* substitutional Cl at the O site in amorphous InGaZnO4 quenched at 3 K/ps, at an O site originally bonded to Zn at 2.02 Å, In at 2.07 Å, Zn at 2.10 Å, In at 2.12 Å, Fermi level at the conduction band minimum, against ½Cl2 and ½O2: r2SCAN meta-GGA (remark: a learned potential made the glass; not checked against measurements; one site in one model; the ion has left its site, so it's more like an interstitial near a neutral vacancy; in a larger cell the conduction band may take its electrons; includes a lasting rearrangement of the glass) energy required to form the defect in charge state -1 3.21 eV
* hydrogen interstitial (H_i) in amorphous In-Zn oxide with In:Zn = 1:2, 156-atom sample no. 4: DD-PBE0 + transition-state theory with r²SCAN prefactors (remark: a learned potential made the glass; the activation energy is too high, to judge by measurements) log₁₀(D / cm² s⁻¹) in charge state +1 at 100 °C -16.7, log₁₀(D / cm² s⁻¹) in charge state +1 at 200 °C -13.5, log₁₀(D / cm² s⁻¹) in charge state +1 at 300 °C -11.4, log₁₀(D / cm² s⁻¹) in charge state +1 at 400 °C -9.9
* α-cristobalite SiO2(101) with 4.9 F per nm², ligand transfer F* + AlCl(CH3)2 → CH3* + AlFCl(CH3), which hands CH3 to a top Si atom (originally bonded to 3 O and 1 F), 1.63 nm² cell: transition-state theory on RPBE//r²SCAN+rVV10 (remark: r2SCAN+rVV10 missed its lab check on barriers; a higher saddle may lie on the way) log10 of the reaction rate per free site (s⁻¹) from the gas at 1 Torr and 150 °C -15.2, log10 of the reaction rate per free site (s⁻¹) from the gas at 1 Torr and 250 °C -12.4, log10 of the reaction rate per free site (s⁻¹) from the gas at 1 Torr and 350 °C -10.6
* the gas-phase ion-pair formation e⁻ + SiH3(tBu) → SiH2(tBu)⁺ + H⁻ + e⁻: CCSD(T)//ωB97X-D3(BJ) (remark: not checked against measurements) 0 K thermochemical threshold energy 10.12 eV
* dissociative electron attachment to gas-phase CHClBr yielding CHCl⁻ + Br: r²SCAN-D4//ωB97X-D3(BJ) (remark: not checked against measurements) 0 K thermochemical threshold energy 1.85 eV
* gaseous SiBr(NMe2)3, name: bromotris(dimethylamino)silane: ωB97M-V//ωB97X-D3(BJ) (remark: not checked against measurements; the ion is at best metastable; a dipole-bound anion wouldn't show in this basis) EA (adiabatic) -0.72 eV
* reaction RuCl2(CO)3(g) + 4 Al(CH3)3(g) → RuAl2(s) + 2 Al(CH3)2Cl(g) + 3 CO(g) + 8 CH3(g), per RuCl2(CO)3 consumed: ωB97M-V with measured sublimation enthalpies and rev-vdW-DF2's formation energy of the solid (remark: this method missed its lab check) reaction enthalpy at 298 K 10.24 eV
* H–Si bond cleavage in adsorbed SiH on Ru(10-15), leaving H* and Si*: RPBE//rev-vdW-DF2 activation energy (Ea) relative to the adsorbed reactant state 0.02 eV
* GaN(0001), with three Cl for every four top Ga atoms: r²SCAN+rVV10 (remark: the slab has an unscreened polarization field; a thin slab's edges, which may be those of its other face) valence band edge position vs. vacuum -7.87 eV, absolute CBM position (vacuum level at 0) -5.23 eV
* w-AlN, (0001) film at +1% biaxial strain, uniform polarization reversal through the layered hexagonal structure: HSE06 on r²SCAN+rVV10 geometries calculated energy band gap (at the transition state) 4.97 eV
* Mo(110), with half a layer of O in threefold hollows (2×1), reacted Si(OEt)4 (split into C6H15O3Si (on Mo and O) and C2H5O (on Mo)), coverage 0.89 per nm²: r²SCAN on r²SCAN+rVV10 geometries (remark: other products may be lower) work function after adsorption 3.90 eV
* an isolated pair of neutral K and I atoms, lowest electronic state found, relative to the separate atoms: scalar-relativistic CCSD(T) (remark: not checked against measurements) interatomic potential at 1.5 Å 31.57 eV, interatomic potential at 1.6 Å 22.72 eV, interatomic potential at 1.8 Å 11.25 eV, interatomic potential at 2 Å 4.470 eV, interatomic potential at 2.2 Å 0.550 eV, interatomic potential at 2.4 Å -1.611 eV
* an isolated pair of neutral K and Ta atoms, lowest electronic state found: scalar-relativistic r²SCAN HOMO level at 0.3 Å separation -4.70 eV, HOMO level at 0.35 Å separation -4.49 eV, HOMO level at 0.4 Å separation -5.35 eV, HOMO level at 0.45 Å separation -5.18 eV, HOMO level at 0.5 Å separation -5.20 eV, HOMO level at 0.6 Å separation -4.83 eV
* monoclinic HfO2, Y(Hf) center, charge +1, spin 1, about C1 symmetry, nucleus: O with 3 Hf at 2.04 to 2.16 Å, 2.7 Å from the atom with the most spin: r²SCAN on HSE06 geometries (remark: a lower, rearranged state exists) ¹⁷O nuclear quadrupole coupling e²Qq/h -1.58 MHz, N↑ − N↓ in the atom's Voronoi cell 0.098 electrons
* gaseous VI, name: vanadium monoiodide: ωB97M-V//ωB97X-D3(BJ) (remark: a ground state's spin is unsure) V(4s) character of the attached electron's orbital at the anion's equilibrium geometry 77 %, I(5p) character of the attached electron's orbital at the anion's equilibrium geometry 6 %, proportion of the added electron's orbital lying outside the occupied shells of the free atoms at the optimized anion geometry 14 %, root-mean-square orbital radius r_rms of the excess electron (relaxed anion) 2.5 Å
* oxidation of the Si–H bond in the silicon cluster model Si(SiH3)3–H by peracetic acid in water, 3 further explicit waters, etchant at 1 mol/L, one-step oxidation: LC-ωPBE-D3(BJ)/SMD//B3LYP-D4 (remark: this method missed its lab check; the change with temperature is unreliable; B3LYP-D4 and ωB97M-V disagree, so the saddle may be misplaced) log₁₀(k_TST/s⁻¹) per bond (80 °C, [etchant] = 1 M) -13.0
* interstitial O near the interface of amorphous SiO2 on amorphous InGaZnO4 (model 2), 1.1 Å into the amorphous InGaZnO4 from interface 2, bonded to 2 In + 1 Zn at charge +2, bonded to 2 In + 1 Zn at charge -2: TASK (remark: one site in one model; shallow levels aren't counted; the defect moves or rebonds away from this site) thermodynamically stable charge state with EF at the valence band maximum of amorphous InGaZnO4 1 e, stable charge state at the CBM of amorphous InGaZnO4 -2 e
* Mg-doped wurtzite ZnO with Mg on 50% of cation sites, (0001) film at +2% biaxial strain, one quasi-random Zn24Mg24O48 cell: r²SCAN+rVV10 (remark: not checked against measurements) lattice parameter a 3.312 Å, c-axis lattice constant 4.993 Å
* CH2NH(ads) → CH2(ads) + NH(ads) on RuAl(100) with Al termination: optB88-vdW//rev-vdW-DF2 (remark: not checked against measurements) ΔE_rxn (species adsorbed separately) 0.10 eV
* perovskite-phase CaTiO3 with Sn occupying 7 of the Ti sites in 8 formula units, one quasi-random cell, stress-free, space group P-1, pseudocubic axes a ≤ b ≤ c: r²SCAN+rVV10 (remark: not checked against measurements) lattice parameter a 3.920 Å, b-axis length 3.932 Å, c lattice parameter 3.933 Å, formula-unit volume 60.60 Å^3, ⟨B–X–B⟩ angle (B = octahedral cation, X = bridging anion) 147.1 deg, maximum deviation of the cell angles from 90° 1.7 deg
* cyclo[CCH2CHCHCHCHCH2CH] on Al-terminated θ-CuAl2(001): rev-vdW-DF2 q_ads (Bader) -2.01 e, work function shift on adsorption at 1 adsorbate per 1.46 nm² 0.08 eV, highest harmonic wavenumber of the adsorbate 3047 cm^-1
* gas-phase dissociative ionization e⁻ + HfCl2(NMe2)2 → HfCl(NMe2)2 + Cl⁺ + 2 e⁻: r²SCAN-D4//ωB97X-D3(BJ) (remark: not checked against measurements) 0 K thermochemical threshold energy 18.49 eV
* amorphous In-Ga-O with In:Ga = 1:1, In atom (bonded to 6 O at 2.04 to 2.38 Å), defect-free, quenched sample 3: HSE06 on r²SCAN geometries (remark: such values missed their lab check, which had only other elements; a learned potential made the glass) ¹¹⁵In NQCC (C_Q) 273 MHz
* the (32-51) twin boundary in hcp Hf: r2SCAN meta-GGA r_void,max (void center to nearest nucleus) 2.24 Å